crystal; space group; functional; remark; formation energy [eV per atom]; lab value
AgCuNiSn; F-43m; PET-OMat-S (machine-learned potential); -; 0.06; -
orthorhombic intermetallic MnCo7; Pmm2, no. 25; MACE-MPA-0 (machine-learned potential); -; 0.03; -
Pt2Ni2GeSi3; Pm; PBEsol; -; -0.60; -
InBNAs; R3m; PBE; doubtful: it includes the strain energy of another functional's geometry; -0.06; -
trigonal vanadium disulfide; P-3m1, no. 164; PET-MAD-S 1.6 (machine-learned potential); doubtful: it includes the strain energy of another functional's geometry; -1.00; -
LiAlI4; I41md; PBE+D3(BJ); -; -1.04; -
tetragonal YLuP4C4; P4/m, no. 83; PET-MAD-S 1.6 (machine-learned potential); -; 0.23; -
GdFe2SiC; Cmcm; PBE+U; -; -0.48; -
hexagonal K3Cl2Br; P-6m2, no. 187; PET-MAD-S 1.6 (machine-learned potential); -; -2.17; -
orthorhombic titanium trialuminide; Pmm2, no. 25; LAK; doubtful: it includes the strain energy of another functional's geometry; -0.26; TiAl3 (I4/mmm): formation enthalpy = -34 kcal/mol, or -0.369 eV/atom
trigonal lanthanum lutetium oxide; P3m1, no. 156; r²SCAN; -; -3.74; -
hexagonal intermetallic Sr2Cu5Cd5; P-6m2, no. 187; SevenNet-l3i5 (machine-learned potential); -; -0.10; -
Rb2Zn3N2Te; P6/mmm; MACE-MPA-0 (machine-learned potential); -; -0.18; -
tetragonal Sr3HfTi2O9 (strontium hafnium titanium oxide); P4/mmm, no. 123; LDA; doubtful: it includes the strain energy of another functional's geometry; -3.54; -
monoclinic magnesium metagermanate; C2/c, no. 15; optB88-vdW; -; -2.36; MgGeO3 (phase not stated): formation enthalpy = -1208.3 kJ/mol (298 K)
orthorhombic Pb2SbVO6; Pmm2, no. 25; PBE; doubtful: it includes the strain energy of another functional's geometry; -1.48; -